Computed values

triclinic CuF12Pt2 (space group P-1) by r2SCAN+rVV10 => vibrational Helmholtz energy A_vib at 50 K 57 meV/atom, vibrational Helmholtz energy A_vib at 100 K 55 meV/atom, vibrational Helmholtz energy A_vib at 200 K 42 meV/atom, vibrational Helmholtz energy A_vib at 298 K 22 meV/atom, vibrational Helmholtz energy A_vib at 600 K -78 meV/atom, vibrational Helmholtz energy A_vib at 1000 K -267 meV/atom
rhombohedral barium titanate by DFT (r2SCAN) => vibrational Helmholtz energy A_vib at 50 K 59 meV/atom, vibrational Helmholtz energy A_vib at 100 K 58 meV/atom, vibrational Helmholtz energy A_vib at 200 K 48 meV/atom, vibrational Helmholtz energy A_vib at 298 K 30 meV/atom, vibrational Helmholtz energy A_vib at 600 K -62 meV/atom, vibrational Helmholtz energy A_vib at 1000 K -241 meV/atom
trigonal Ga3Ge2O14SbSr3 (space group P321) by DFT (r2SCAN) => vibrational Helmholtz energy A_vib at 50 K 68 meV/atom, vibrational Helmholtz energy A_vib at 100 K 66 meV/atom, vibrational Helmholtz energy A_vib at 200 K 55 meV/atom, vibrational Helmholtz energy A_vib at 298 K 38 meV/atom, vibrational Helmholtz energy A_vib at 600 K -53 meV/atom, vibrational Helmholtz energy A_vib at 1000 K -227 meV/atom
tetragonal tantalum dioxide (space group I41/a) by DFT (r2SCAN) => vibrational Helmholtz energy A_vib at 50 K 67 meV/atom, vibrational Helmholtz energy A_vib at 100 K 65 meV/atom, vibrational Helmholtz energy A_vib at 200 K 56 meV/atom, vibrational Helmholtz energy A_vib at 298 K 40 meV/atom, vibrational Helmholtz energy A_vib at 600 K -47 meV/atom, vibrational Helmholtz energy A_vib at 1000 K -216 meV/atom